First-principles data

When Si substituting for Mo at the coincidence interface of tetragonal MoSi2(110) with TiN(001) (Γ = 1/1.06 nm⁻² (antisite atoms), 6:12 surface-cell registry, azimuthal rotation 1.7°, TiN strained 2.7% and -3.8%) is calculated with r²SCAN (remark: not checked against measurements; an idealized interface, with no sites tried inside the TiN), the free-surface segregation energy from a substitutional site in bulk MoSi2 (negative if bound) (antisite atom on the TiN fracture surface) is -3.70 eV.